Calculations on the (10-10) hexagonal RuB surface in P63/mmc, hexagonal (12.3 Å slab) with vdW-DF-C09 (remark: doubtful: it includes the strain energy of another functional's geometry) yield a γ_surf of 2.7 J/m². Calculations on the (001) triclinic Cu3Nb2O8 surface in P-1, triclinic (17.3 Å slab) with MACE-MPA-0 (machine-learned potential) (remark: not the ground state) yield a γ_surf of 0.7 J/m². With PET-OMat-S (machine-learned potential), we obtain for the (010) surface of BaCaNi in P21/m (6.2 Å film) a γ_surf of 0.4 J/m². With SOGGA, we obtain for the (010) orthorhombic UCdO4 surface in Cmmm, orthorhombic (14.1 Å slab) (remark: doubtful: it includes the strain energy of another functional's geometry) a γ_surf of 0.3 J/m². Calculations on the (101) tetragonal LuPb2 surface in I4/mmm, tetragonal (14.5 Å slab) with HSE06 (remark: doubtful: it includes the strain energy of another functional's geometry) yield a γ_surf of 0.6 J/m². Calculations on the (010) monoclinic La3Ni4Si2 surface in C2/m, monoclinic (8.0 Å slab) with r2SCAN+rVV10 yield a γ_surf of 1.6 J/m². With r2SCAN, we obtain for the (010) surface of CuBSSe in Cc (7.2 Å film) a γ_surf of 0.4 J/m². Calculations on the (100) orthorhombic InTaO4 surface in Cmmm, orthorhombic (16.9 Å slab) with LDA (remark: doubtful: it includes the strain energy of another functional's geometry) yield a γ_surf of 2.4 J/m². Calculations on the (100) monoclinic In3BiSe surface in P21/m, monoclinic (6.5 Å slab) with HSE06 (remark: doubtful: it includes the strain energy of another functional's geometry) yield a γ_surf of 0.3 J/m². Calculations on the (11-20) surface of W2MoCrN4 in P-6m2 (5.6 Å film) with HSE06 (remark: doubtful: it includes the strain energy of another functional's geometry) yield a γ_surf of 2.2 J/m². Calculations on the (10-10) trigonal ZnIr2Sn2 surface in P-3m1, trigonal (11.3 Å slab) with HSE06 (remark: doubtful: it includes the strain energy of another functional's geometry) yield a γ_surf of 1.7 J/m². With rMS-RPBEl, we obtain for the (10-10) hexagonal Mg5Bi surface in P-62m, hexagonal (9.6 Å slab) (remark: doubtful: it includes the strain energy of another functional's geometry) a γ_surf of 0.7 J/m².